{"formula": "natroxalate (C₂Na₂O₄)", "xc": "the Bethe-Salpeter equation for an X-ray absorption spectrum (on r²SCAN's bands)", "remark": "at one of O's 2 sites", "BSE absorption cross-section at the first O K-edge peak [Mb]": 2.25}
{"formula": "tetragonal BeO₂Zn", "sg": "I4̄2d", "xc": "the Bethe-Salpeter equation for an X-ray absorption spectrum (on r²SCAN's bands)", "BSE absorption cross-section at the first O K-edge peak [Mb]": 1.46}
{"formula": "CaO", "sg": "P63/mmc", "xc": "the Bethe-Salpeter equation for an X-ray absorption spectrum (on r²SCAN's bands)", "BSE absorption cross-section at the first O K-edge peak [Mb]": 2.09}
{"formula": "orthorhombic Bi₂CaO₉Ta₂", "xc": "the Bethe-Salpeter equation for an X-ray absorption spectrum (on r²SCAN's bands)", "remark": "at one of O's 5 sites", "BSE absorption cross-section at the first O K-edge peak [Mb]": 1.84}
{"formula": "orthorhombic AlLa₃O₆", "sg": "Cmc2₁", "xc": "the Bethe-Salpeter equation for an X-ray absorption spectrum (on r²SCAN's bands)", "remark": "at one of O's 4 sites", "BSE absorption cross-section at the first O K-edge peak [Mb]": 1.81}
{"formula": "orthorhombic NdO₉P₃", "sg": "C222₁", "xc": "the Bethe-Salpeter equation for an X-ray absorption spectrum (on r²SCAN's bands)", "remark": "at one of O's 5 sites", "BSE absorption cross-section at the first O K-edge peak [Mb]": 2.40}
{"formula": "monoclinic HgNd₂O₄", "sg": "C2/m", "xc": "the Bethe-Salpeter equation for an X-ray absorption spectrum (on r²SCAN's bands)", "remark": "at one of O's 4 sites", "BSE absorption cross-section at the first O K-edge peak [Mb]": 1.65}
{"formula": "monoclinic In₂O₇Si₂", "sg": "C2/m", "xc": "the Bethe-Salpeter equation for an X-ray absorption spectrum (on r²SCAN's bands)", "remark": "at one of O's 3 sites", "BSE absorption cross-section at the first O K-edge peak [Mb]": 1.30}